Crystal  Symmetry  Case  Functional  Remark  Result
F_O defect in a-In-Ga-Zn-O with a cation ratio of In:Ga:Zn = 4:1:1  -  net charge +1, threefold-coordinated fluoride, F–In distances 2.24, 2.32, 2.33 Å  r2SCAN meta-GGA  a learned potential made the glass  maximum harmonic wavenumber ν̃_max of the defect atoms, host held fixed 290 cm⁻¹; atoms-in-molecules (AIM) charge on that fluorine atom -0.80 e
amorphous ZrF4 (a-ZrF4)  -  reaction Zr* + 4 F* + 3 SiH4(g) → Zr vacancy + ZrH3F(g) + 3 SiH3F(g) at a top Zr atom (originally bonded to 6 F), surface area of 1.39 nm² per cell  HSE06-D3(BJ)//r2SCAN+rVV10  r2SCAN+rVV10 missed its lab check on which materials etch; one site of one small amorphous model  ΔE_rxn per atom removed (overall reaction) 6.28 eV
SiH2Cl adsorbed on Si-terminated Mo3Si(110) precovered with 7.4 Br per nm²  -  1.35 nm² cell  rev-vdW-DF2  -  d_min(Si_ads-Si_surf) 2.49 angstrom; smallest bond length between Si of the adsorbate and Mo of the surface 2.53 angstrom; smallest bond length between H of the adsorbate and Mo of the surface 1.83 angstrom; r_max(Si–H), adsorbate-internal bonds 1.65 angstrom; r(Si–Cl) within the adsorbate 2.05 angstrom
zinc-blende SiC (3C, F-43m) with 3.12% V substitution on the C sublattice (1.5×10²¹ dopants/cm³)  -  non-SOC calculation, ordered array of charge-neutral dopants, undoped r2SCAN cell parameters, dopant point group 3m  LAK on r2SCAN geometries  not checked against measurements; the valence band edge is ill-defined  centroid of the majority-spin V d resonance in the conduction band, measured from the valence band maximum 4.20 eV; Ed,min − EV for the majority-spin V d level in the conduction band 3.56 eV; top of the spin-majority V d-derived band in the CB, measured from the VBM 4.74 eV; occupancy of the V d level in the conduction band, majority spin 0.0 %; localisation on the V atom of the majority-spin V d band in the conduction band 32 %
aqueous conversion of [Hg(NH2OH)(OH)(H2O)]⁺ (T-shaped, singlet, ligand bound by 1 amine N, protonated at O on N) to [Hg(NH2OH)(OH)]⁺ (linear, singlet, ligand bound by 1 amine N, protonated at O on N)  -  balanced by liquid water; ligand, in any protonation state: hydroxylamine  ωB97M-V/SMD//B3LYP-D4 with 12 explicit outer waters and a learned potential's vibrations  not checked against measurements; unsure by about 10 kJ/mol  standard Gibbs energy change at 25 °C 23.0 kJ mol⁻¹
Ta  Im-3m, cubic  Sc in solid solution  r2SCAN meta-GGA  this method missed its lab check on differences between solutes  equilibrium activation energy for diffusion by the vacancy mechanism, relative to its most stable site 3.42 eV
m-HfO2  -  Si substitutional on Hf next to a Si substitutional on Hf, total magnetic moment 0 μB for q = -2 and 1 μB for q = -3, metastable configuration at q = -2  r2SCAN meta-GGA  a lower electronic state was found; one charge is never the lowest (negative U); the pair isn't bound at some charges; one charge would lose its carrier to a band; such values missed their lab check  energy released on relaxing charge state -2 from the equilibrium geometry of charge state -3 to its own 1.78 eV
metal-insulator-metal stack (monoclinic HfO2(001), Ti3AlC(001) electrodes)  -  O atom (bonded to 2 Hf at 2.02 to 2.05 Å and 1 Y at 2.27 Å; bonded to the added Y; 4.8 Å into the monoclinic HfO2(001) from the electrode's outer plane) at Y on Hf's site (2.9 Å into the monoclinic HfO2(001) from the electrode's outer plane) in a stack  LAK ΔSCF on r2SCAN geometries  atoms' shifts narrowly missed their lab check; one small model of the interface; the stack's own moments are left out; the shift's zero is unsure by a few tenths of an eV  oxygen 1s core-electron binding energy relative to its average between 3 and 5.5 Å from the metal in defect-free monoclinic HfO2(001) -0.54 eV
surface step Al(CH3)3(ads) → Al(CH3)2(ads) + CH3(ads) on Al/Sc-terminated Al3Sc(111) with a preadsorbed acac coverage of 2.5 nm⁻²  -  2.03 nm² cell, acac: acetylacetonate  optB88-vdW//rev-vdW-DF2  the same calculation in rev-vdW-DF2 missed its lab check on clean surfaces' barriers; the layer rearranges into a higher form than its reference, and a lower one may exist; it binds differently on the clean surface; the clean surface's cell may differ in width  transition-state energy relative to that on the clean surface, both referenced to the gas phase 0.49 eV
indium zinc oxide (amorphous, 5 In per 1 Zn)  -  In atom (bonded to 5 O and 1 H; to 6 O without the defect; 2.00 Å from the defect) at an O vacancy holding two H (charge +2; as one H on metal and a hydroxyl; the missing O was bonded to 3 In; nearest metals In at 2.0 Å, In at 2.1 Å, In at 2.3 Å, Zn at 3.4 Å and In at 3.6 Å)  HSE06 on r2SCAN geometries  such values missed their lab check, which had only other elements; a learned potential made the glass  C_Q(¹¹⁵In) 74 MHz
indium gallium oxide (amorphous, 1 In per 2 Ga)  -  O atom (bonded to 2 In and 1 Ga; 3.81 Å from the defect) at interstitial H (charge +1; as a hydroxyl; nearest metals Ga at 2.5 Å, In at 2.6 Å, Ga at 2.7 Å, Ga at 2.8 Å and In at 3.2 Å)  r2SCAN meta-GGA  not checked against measurements; a learned potential made the glass; without the cell's charged background, about 0.2 eV higher per unit of positive charge; with the core hole its sign may differ  ΔEB(O 1s, initial state) with respect to the pristine-film O average 0.19 eV; initial-state O 1s core-level shift (CLS) from the same atom's binding energy in the pristine structure 0.14 eV
MoBr4 + H2O2 → Mo(OOH)Br3 + HBr (gas-phase protonolysis)  -  -  PBE0-D3(BJ)//ωB97X-D3(BJ)  the same calculation in ωB97M-V missed its lab check on transition metals' reaction enthalpies  ΔHr(T = 298 K) 11.4 kJ mol⁻¹
isolated Pd adatom at the A step of stepped Au(111) (square microfacet)  -  -  r2SCAN+rVV10  -  energy at the lower step edge relative to the terrace -0.913 eV
amorphous In-Ga-Zn oxide (In:Ga:Zn = 5:1:6)  -  In atom (bonded to 6 O; to 5 O without the defect; 3.92 Å from the defect) at an O vacancy holding two H (charge 0; as two H on metals; the missing O was bonded to 1 In and 2 Zn; nearest metals Zn at 1.9 Å, In at 2.1 Å, Zn at 2.1 Å, Zn at 2.8 Å and Zn at 3.0 Å)  r2SCAN meta-GGA  such values missed their lab check, which had only other elements; a learned potential made the glass; includes a lasting rearrangement of the glass  C_Q(¹¹⁵In) -305 MHz; EFG asymmetry parameter η 0.65
clean Ru(10-10) single-crystal surface  -  ordered monolayer of the thiol C12H26S (R-SH → RS* + ½ H2, R = dodecyl), 2-molecule cell, 3.49 molecules/nm²  optB88-vdW on rev-vdW-DF2 geometries  not checked against measurements; noisy by about 0.05 eV  substrate work function before coating 5.04 eV
β-Si3N4(0001) with 6.0 NH2 and 6.0 NH per nm²  -  etch step (*N)2(*NH)Si(OCH3) + HF(g) + H2O(g) → (*N)2SiF(OCH3)···*NH2 + H2O(g) (HF adding across the Si-N back bond (to *NH), with H2O as the proton's relay), 1.50 nm² cell  HSE06-D3(BJ)//r2SCAN+rVV10 with a CCSD(T) cluster correction  not checked against measurements  E_coads (both molecules before reaction, negative when bound) -1.29 eV
bixbyite In2O3  Ia-3, cubic  Te substitutional on O, μ_tot(q = +5) = 1 μB, μ_tot(q = +4) = 0 μB  HSE06 hybrid DFT  one charge is never the lowest (negative U); it has rearranged away from the named sites; an unsure charge correction  ΔQ (+5/+4) 2.84 amu^½ Å; largest atom displacement on changing charge state, +5/+4 0.21 angstrom
alpha-cristobalite SiO2 (101) surface carrying 4.9 × 10¹⁴ single silanols/cm²  -  loss peak (mostly the antisymmetric deformation of CH3 bonded to Si) in the infrared difference spectrum (after less before, reacting groups only, field normal to the surface, 20 cm-1 line width) of the step O-SiMe3* + Si2Cl6 → O-Si(SiCl3)Cl2* + SiMe3Cl (earlier: SiMe3(NMe2) binds at O-H and loses NMe2 as HNMe2; SiCl3 = trichlorosilyl), in-plane cell area of 1.6 nm²  r2SCAN+rVV10  such values missed their lab check in r2SCAN+rVV10; the product may have lower forms  harmonic vibrational wavenumber ν̃ 1464 cm⁻¹
otherwise clean silicon (001)-(2×1) surface  -  reaction F* + H* → HF(g) (recombinative desorption) at facing atoms of two dimer rows (Si-F and Ge-H), A = 2.36 nm² per surface cell  RPBE//r2SCAN+rVV10  r2SCAN+rVV10 missed its lab check on barriers; a bare dimer is flat rather than buckled in some state; a spin crossing wasn't calculated; a state with two lone dangling bonds may have a lower, spin-polarized form  Ea 2.71 eV; reverse activation energy from the adsorbed products 0.54 eV
decomposition of adsorbed Si3H8 to adsorbed SiH3SiH2 and SiH3 over Co/Si-terminated CoSi(100) with 13.7 preadsorbed silicon atoms per square nanometer  -  in-plane cell area 1.17 nm²  rev-vdW-DF2  -  dTS(Si–Si) of the breaking bond 2.63 angstrom; imaginary frequency of the transition state (magnitude, rigid slab) 288 cm⁻¹; Q_ads^TS (Bader, net) -0.04 e; E_ZPE(TS) − E_ZPE(IS) -0.06 eV
4H-SiC  P63mc  Ti on Si's site next to interstitial C, 4H polytype, charge 0, on the Si site with 4 C at 1.88 to 1.89 Å and the C site with 4 Si at 1.89 Å, atom: C with 3 Si at 1.83 Å and 1 Ti at 2.06 Å, 2.1 Å from the defect  r2SCAN ΔSCF  such values missed their lab check  ΔEB(C 1s) relative to the same site in the perfect lattice -1.04 eV; C 1s BE shift referenced to the mean over C sites in the pristine host -1.07 eV; initial-state component of the carbon 1s XPS chemical shift, referenced to the same crystallographic site in the defect-free host -0.94 eV; final-state contribution to the C 1s core-level shift relative to the same site in the perfect crystal -0.10 eV
the reaction CH3CH2I* → CH2CH2I* + H* on Rh(111) precovered with 1.9 (MeCp) per nm²  -  1.57 nm² cell  harmonic transition-state theory on rev-vdW-DF2  this method missed its lab check on clean surfaces' barriers; only an estimate, as no saddle converged; may be too fast, as any rise to the separated fragments isn't counted; a reactant or product has no intact minimum; further bonds break past the saddle  log10 of the forward rate constant in s⁻¹ at 200 °C 4.0; log10 of the forward rate constant in s⁻¹ at 300 °C 5.5; log10 of the forward rate constant in s⁻¹ at 400 °C 6.5
solid Gd(C5HMe4)3 (C5HMe4 has SMILES Cc1c(C)c(C)[cH-]c1C)  -  molecular solid, space group: R-3, formula units per primitive cell: 2, packing: hypothetical, from the Y analog  r2SCAN+rVV10//rev-vdW-DF2  the same calculation in rev-vdW-DF2 missed its lab check on differences between like compounds; melting and decomposition are ignored  log₁₀(P_sat/Pa) at 25 °C -9.9; log₁₀(P_sat/Pa) at 200 °C 0.1; log₁₀(P_sat/Pa) at 250 °C 1.7; log₁₀(P_sat/Pa) at 300 °C 3.0; sublimation temperature at 1 Torr vapor pressure 538 K
Y2O3(111) (bixbyite, hydroxylated, bridging OH: 3.1 nm⁻²)  -  reacted EtOH (split into C2H5O (on Y) and H (on O)), adsorbed at a surface density of 0.52 × 10¹⁴ per cm²  r2SCAN on r2SCAN+rVV10 geometries  other products may be lower  vacuum-level shift upon adsorption (vs. the adsorbate-free surface) 0.25 eV